Calculated properties

Q: What does r²SCAN give for TaNb2Mo2Rh (I4mm) (at 4 GPa) (remark: without LO-TO splitting)?
A: The highest optical phonon frequency at Γ is 270 cm-1.

Q: What does HSE06 give for BaCa3S4 (Cmmm)?
A: The theoretical minimum direct energy gap is 3.209 eV.

Task: estimate the r²SCAN result for cubic LiScAuAl (F-43m).
Answer: theoretical density 6.986 g/cm3, mean NN distance 2.772 angstrom, a-axis lattice constant 6.401 angstrom and mean distance d_avg of the 8 nearest atoms from the Al site 2.772 angstrom

Q: What does LDA give for stannite Cu2CdGeTe4?
A: The frequency of the lowest Γ-point optical mode (negative values denote imaginary frequencies) is 44.70 cm-1.